DFT results

Q: What does r²SCAN on r²SCAN+rVV10 geometries give for a C atom (bonded to O and Co; one of 2 alike) of intact adsorbed CoCp(CO)2 on bare (101) surface of anatase TiO$_{2}$ (adsorbed at an areal density of 0.86/nm²) (remark: less sure, as electrons probably drifted into a level that the hole pulls down)?
A: The Bader charge of C (with the core hole, counting its charge) is 0.42 e and the adsorbate's gain of Bader electrons with the core hole (which overstates the charge transfer) is 0.08.

Task: estimate the r²SCAN on r²SCAN+rVV10 geometries result for a C atom (in CF2; bonded to 2 F, and to 2 Ta of the surface) of reacted CF3 (split into CF2 (on Ta) and F (on Ta)) on clean, distorted cubic TaN(100) surface (adsorbed at an areal density of 0.65/nm²) (remark: the thin slab distorts; the surface is metastable, as it has a lower form; other products may be lower).
Answer: Bader charge of C (ground state) 0.49 e, Bader charge of C (with the core hole, counting its charge) 0.04 e and adsorbate's gain of Bader electrons with the core hole (which overstates the charge transfer) 0.85

Q: What does r²SCAN on r²SCAN+rVV10 geometries give for a C atom (in C5H7O2; bonded to H and 2 C) of reacted acetylacetone (enol) (split into C5H7O2 (on Ga) and H (on O)) on hydroxylated (010) surface of β-Ga$_{2}$O$_{3}$ with OH densities of 5.8 nm⁻² (terminal) and 5.8 nm⁻² (bridging) (adsorbed at an areal density of 0.73/nm²) (remark: other products may be lower)?
A: The Bader charge of C (ground state) is -0.08 e, the Bader charge of C (with the core hole, counting its charge) is -1.23 e and the adsorbate's gain of Bader electrons with the core hole (which overstates the charge transfer) is 0.15.

Q: What does r²SCAN on r²SCAN+rVV10 geometries give for a C atom (in C3H7O; bonded to H, O and 2 C) of reacted Ti(OiPr)4 (split into C9H21O3Ti (on O and Zr) and C3H7O (on Zr)) on clean m-ZrO$_{2}$($\bar{1}$11) (adsorbed at an areal density of 0.56/nm²) (remark: other products may be lower)?
A: The Bader charge of C (ground state) is 0.62 e, the Bader charge of C (with the core hole, counting its charge) is -0.49 e and the adsorbate's gain of Bader electrons with the core hole (which overstates the charge transfer) is 0.18.

Q: What does r²SCAN on r²SCAN+rVV10 geometries give for a C atom (in C3H9O2Si; bonded to 3 H and O; one of 2 alike) of the adsorbed product of the step O-H* + SiMe(OMe)3 → O-SiMe(OMe)2* + MeOH on silanol-terminated SiO$_{2}$ (α-cristobalite, (101) face) with 4.9 single ≡Si–OH sites per nm² (adsorbed at an areal density of 0.61/nm²) (remark: the product may have lower forms)?
A: The Bader charge of C (ground state) is 0.47 e, the Bader charge of C (with the core hole, counting its charge) is -0.55 e, the adsorbate's gain of Bader electrons with the core hole (which overstates the charge transfer) is 0.08 and the range of the initial-state C 1s shifts over the like atoms (highest less lowest) is 0.12 eV.

Task: estimate the r²SCAN on r²SCAN+rVV10 geometries result for a C atom (in a molecule with no bond to the surface; bonded to 2 H, C and Al; one of 3 alike) of intact adsorbed AlEt3 on Ru(0001) with one fcc-bound H atom per top-layer Ru atom (adsorbed at an areal density of 0.99/nm²).
Answer: Bader charge of C (ground state) -0.64 e, Bader charge of C (with the core hole, counting its charge) -1.31 e and adsorbate's gain of Bader electrons with the core hole (which overstates the charge transfer) 0.23

Task: estimate the r²SCAN on r²SCAN+rVV10 geometries result for a C atom (in C2H6Ga; bonded to 3 H and Ga; one of 2 alike) of the adsorbed product of the step GaMe3 → GaMe2* + Me* on Co(0001) (clean surface) (adsorbed at an areal density of 1.19/nm²) (remark: the product may have lower forms).
Answer: Bader charge of C (ground state) -0.44 e, Bader charge of C (with the core hole, counting its charge) -1.20 e and adsorbate's gain of Bader electrons with the core hole (which overstates the charge transfer) 0.63

Task: estimate the r2SCAN result for a C atom (bonded to 6 Ta at 2.18 to 2.24 Å; 3.1 Å from the defect's centre; 2.2 Å into the electrode from the electrode's outer plane) at a C vacancy (4.4 Å into the electrode from the electrode's outer plane) in a stack of monoclinic-phase HfO$_{2}$(001) capacitor with TaC(001) electrodes (remark: one small model of the interface; the stack has a lower, rebuilt form).
Answer: Bader charge of C (ground state) -2.09 e

Task: estimate the r²SCAN on r²SCAN+rVV10 geometries result for a C atom (in C6H14NSi; bonded to 3 H and C; one of 4 alike) of reacted SiH3(NiPr2) (split into C6H14NSi (on Pt) and 3 × H (on Pt)) on bare Pt(111) (coverage 0.94 per nm²) (remark: other products may be lower).
Answer: Bader charge of C (ground state) 0.00 e, Bader charge of C (with the core hole, counting its charge) -1.11 e, adsorbate's gain of Bader electrons with the core hole (which overstates the charge transfer) 0.38 and range of the initial-state C 1s shifts over the like atoms (highest less lowest) 0.17 eV

Task: estimate the r²SCAN on r²SCAN+rVV10 geometries result for a C atom (bonded to 2 C and N) of intact adsorbed aniline on Si$_{0.5}$Ge$_{0.5}$(100)-2×1 with 1 ML of Cl (one on every dimer atom) (adsorbed at an areal density of 0.82/nm²) (remark: one random arrangement of the alloy).
Answer: Bader charge of C (ground state) 0.19 e, Bader charge of C (with the core hole, counting its charge) -0.90 e and adsorbate's gain of Bader electrons with the core hole (which overstates the charge transfer) 0.17

Q: What does r²SCAN on r²SCAN+rVV10 geometries give for a C atom (bonded to 3 H and N; C-N 1.49 Å; one of 5 alike) of intact adsorbed Al(NMe2)3 on bare CoSi2(111), ending in a Si-Co-Si trilayer (coverage 0.91 per nm²)?
A: The Bader charge of C (ground state) is 0.28 e, the Bader charge of C (with the core hole, counting its charge) is -0.82 e, the adsorbate's gain of Bader electrons with the core hole (which overstates the charge transfer) is 0.40 and the range of the initial-state C 1s shifts over the like atoms (highest less lowest) is 0.40 eV.

Q: What does r²SCAN on r²SCAN+rVV10 geometries give for a C atom (bonded to 3 H and C; one of 3 alike) of intact adsorbed tBuNH2 on Cu(111) (clean surface) (adsorbed at an areal density of 1.14/nm²) (remark: the hole is probably overscreened in this small cell)?
A: The Bader charge of C (with the core hole, counting its charge) is -1.11 e and the adsorbate's gain of Bader electrons with the core hole (which overstates the charge transfer) is 0.35.